Computed values

Formula	Symmetry	System	Theory	Remark	Result
Li2TeIBr5	Cm	-1% uniaxial strain along [100]	ωB97X	-	calculated smallest direct gap 6.737 eV
strontium iron niobate	Fm-3m, #225	-	revTPSS	not the ground state	E_form -2.49 eV/atom
Zr3AuAl3Si2	P-62m, #189	-	PBEsol	-	calculated bandgap energy 0.00 eV
Cd2SeO	Cm, #8	-	PBEsol	-	calculated bandgap energy 0.00 eV